DFT results

Compound	Space group	Case	Method	Result
Zr4Ir2Co	R-3m	-2% biaxial strain in the (0001) plane	DFT (r2SCAN)	magnetization M 0.2 μ_B/atom
FrAg2CuTe2	#12	-	HSE06+BSE	ground-state direct-exciton binding energy 0.523 eV; energy of the first bright exciton 2.395 eV